- tetragonal ordered Mg₀.₅Zn₀.₅Se (space group P4̄m2), platinum-on-zinc substitution (Pt_{Zn}), alloy with ordered site occupancies: r²SCAN+rVV10 (remark: the spin is unsure) number of singly occupied orbitals in the +2 charge state 2, number of singly occupied orbitals in the 0 charge state 2, number of singly occupied orbitals in the -1 charge state 1, number of singly occupied orbitals in the -2 charge state 0.0, m_loc(Pt), q = +2, PAW-sphere projection 0.62 μB, m_loc(Pt), q = 0, PAW-sphere projection 0.95 μB
- cubic ordered Ga₀.₇₅Al₀.₂₅P (space group P4̄3m), iridium-on-gallium substitution (Ir_{Ga}), alloy with ordered site occupancies: r2SCAN (remark: the spin is unsure) number of singly occupied orbitals in the +2 charge state 0.0